Calculated properties

α-cristobalite SiO2(101) surface with 4.9 single silanol groups per nm², band of the rock of CH3 bonded to Si (mixed with the antisymmetric Si-C stretch of CH3 bonded to Si; the 3rd highest in wavenumber of 3 such; 2 modes per cell) at the reacting site before the step O-SiMe3* + SiCl4 → O-SiCl3* + SiMe3Cl (earlier: SiMe3(NMe2) binds at O-H and loses NMe2 as HNMe2), 1.6 nm² cell by PBEsol (remark: not checked against measurements; less sure, as it couples to atoms that were held) → infrared band strength per cell for out-of-plane polarisation 0.1 km/mol